| Crystal | Space group | Theory | Remark | Result | experiment |
|---|---|---|---|---|---|
| CsTiTa$_2$S$_6$ (11$\bar{2}$4) | P6$_3$/mcm, No. 193 | DFT (r2SCAN) | perhaps lowered by a distortion | surface energy 0.33 J/m² | - |
| Cu$_{12}$SbAs$_3$ | R3c, No. 161 | DFT (r2SCAN) | - | density 8.13 g/cm³; energy above competing phases 34 meV/atom; cohesive energy 3.59 eV/atom; states at Fermi level 0.21 per eV per atom | - |
| Ca$_3$ErSc$_7$ThO$_{16}$ (101) | P2$_1$, No. 4 | DFT (r2SCAN) | - | surface energy 1.06 J/m² | - |
| KNa$_3$ | P6$_3$/mmc, No. 194 | DFT (r2SCAN) | - | calculated band gap 0.00 eV | - |
| BeGaAlGeN$_4$ (100) | Pc, No. 7 | DFT (r2SCAN) | - | surface energy 2.15 J/m² | - |
| Ta$_7$WSi$_{16}$ | I4/mmm, No. 139 | DFT (r2SCAN) | - | calculated band gap 0.00 eV | - |
| NaZr$_2$TaN$_4$ | R$\bar{3}$m, No. 166 | DFT (r2SCAN) | - | bulk modulus 168 GPa | - |
| GaCl$_3$ | P2$_1$/c, No. 14 | optB86b-vdW | - | energy of formation -1.26 eV per atom | GaCl3 (phase not stated): formation enthalpy = -524.7 kJ/mol (298 K) |